DFT results

Formula & Space group & Case & Functional & Result \\
\hline
Co$_2$Ni$_2$Ge$_3$Si$_5$ & No. 8 & Fe at the Co position (Fe$_{Co}$) (next to 4 Ge and 4 Si), 25% Fe & DFT-PBEsol & electronic DOS in a window of about ±0.4 eV centered on the Fermi energy 0.301 states/eV per atom \\
HfSc$_5$Ru$_4$Ni$_2$ & No. 139 & - & DFT-r2SCAN & electronic DOS in a window of about ±0.4 eV centered on the Fermi energy 0.404 states/eV per atom; isotropic shear modulus μ (Hill approximation) 70.32 GPa; isotropic Young's modulus in the Voigt–Reuss–Hill (VRH) scheme 182.0 GPa; maximum phonon frequency at Γ (simulation cell) 302.6 cm-1; formation energy referenced to the P4/mmm phases of Sc$_3$Ru$_2$Ni and Hf$_3$Ru$_2$Ni -39.76 meV/atom; Poisson's ratio ν$_H$ in the Hill approximation 0.294 \\